rhombohedral bismuth triiodide, point defect V<sub>I</sub>, in equilibrium with the phases into which the crystal would decompose by r2SCAN+rVV10 with HSE06 band edges (remark: further charges may be stable) -> formation energy ΔE<sub>f</sub> with the Fermi level at the center of the bandgap 1.01 eV
β-TaON (space group P21/c), Er on Ta's site, in the growth that favours it most by r2SCAN with HSE06 band edges -> formation energy ΔE<sub>f</sub> with the Fermi level at the center of the bandgap 3.97 eV